Calculated properties

r2SCAN+rVV10 predicts that one Sr atom on unsupported perfect graphene (where it lands) (remark: the spin state depends on the k-mesh) has a Hirshfeld spin population of Sr, N↑ − N↓ of 0.88 μ_B and a total magnetic moment of 1.54 μ_B.
r2SCAN+rVV10 predicts that Sr single atom on pristine InSe monolayer, free-standing (where it lands) (remark: the spin state depends on the k-mesh) has a Hirshfeld spin population of Sr, N↑ − N↓ of 0.00 μ_B and a total magnetic moment of 0 μ_B.